| formula | symmetry | system | theory | result |
|---|---|---|---|---|
| Ca(N3)2 | Fddd | P on N's site, site 16g at 0.12 0.12 0.5 | r2SCAN with HSE06 band edges | zero-phonon line (ZPL) for hole capture at q = -1 2.98 eV; Franck–Condon relaxation energy on hole trapping by the -1 charge state 1.55 eV; mean energy of the phonons coupled to hole capture by a centre of charge -1 74 meV; Huang–Rhys factor (lower bound) for hole capture in the -1 charge state 20.9; ΔEb (classical, nonradiative hole capture, q = -1) 0.33 eV; peak photon energy emitted if hole capture by the -1 charge state is radiative 1.43 eV |
| orthorhombic SnHfO₄ | No. 65 | Sn vacancy (V_{Sn}) | r2SCAN with HSE06 band edges | zero-phonon energy for electron capture at a centre of charge -3 2.27 eV; E_rel (e⁻ capture at q = -3) 1.47 eV; average phonon energy for electron capture in charge state -3 50 meV; lower limit of the Huang-Rhys parameter for electron capture at q = -3 29.6; classical NMP barrier (e⁻ capture, initial charge state -3) 0.11 eV; PL peak position for radiative electron capture by the -3 charge state 0.79 eV |